First-principles data

| formula | space group | case | experiment | functional | remark | result |
|---|---|---|---|---|---|---|
| trigonal Ru5InSr18Na6O36 | P-3 | - | - | DFT-r2SCAN | the magnetic order is undecided | maximum local magnetic moment 1.47 μB; saturation magnetic polarisation J_s 0.16 T; unsigned degree of spin polarisation at E_F 100 % |
| tetragonal Tl5Cd2 | I4/mmm | - | - | r²SCAN+rVV10 | - | bulk modulus 39 GPa |
| Sr3Hf2O7 | Ccce | - | - | evGW0 from r²SCAN | - | lowest direct quasiparticle bandgap at the evGW₀ level 6.50 eV |
| tetragonal ordered W0.625Mo0.375 | P4/mmm | - | - | DFT-r2SCAN | - | formation enthalpy 0.00 eV atom⁻¹ |
| tetragonal tristrontium aluminate | I4/mmm | - | Sr3Al2O6 (Pa-3): band gap = 6.3 eV | DFT-HSE06 | - | calculated electronic band gap 3.65 eV |
| (110)-oriented orthorhombic ZrCa2O4 surface | Pbca | - | - | DFT-r2SCAN | - | surface formation energy 1.25 J/m^2 |
| tetragonal Ba8Sb4H2O | I4/mmm | - | - | G₀W₀@r²SCAN (with r²SCAN's spin-orbit coupling added) | - | calculated minimum direct band gap (G0W0+SOC) 1.31 eV; calculated ΔE_g (direct minus fundamental, SOC-corrected G0W0) 0.00 eV |
| tetragonal SnHgCuAgTe4 | I-4 | H at an interstitial site (H_i) | - | r²SCAN, against HSE06's band edges | - | formation energy of interstitial H⁺ with the Fermi level at the valence band maximum 1.23 eV |
| MgSiO3 | Pbcn | - | density = 3.1 g/cm³ (protoenstatite, theoretical density) | DFT-r2SCAN | - | D_calc 3.10 g cm⁻³; formation energy with respect to competing phases 6 meV/atom; cohesive energy 6.04 eV atom⁻¹ |
| (110)-oriented tetragonal Au2Sc surface | I4/mmm | - | - | DFT-r2SCAN | - | surface formation energy 1.20 J/m^2 |
| Pd4Se | P-421c | (102) surface | - | DFT-r2SCAN | on (102), next to Pd | ΔE‡_diss from H2O(g) (r²SCAN) 0.60 eV; r2SCAN H2O* dissociation barrier 1.22 eV; energy of the H2O dissociation transition state with the r2SCAN functional 0.598 eV; adsorption energy ΔE_ads of H2O dissociated into neighboring fragments, calculated with r2SCAN -0.12 eV |
| monoclinic In2Li2GeSe6 | Cc | - | - | DFT-r2SCAN | - | formation enthalpy -0.84 eV atom⁻¹ |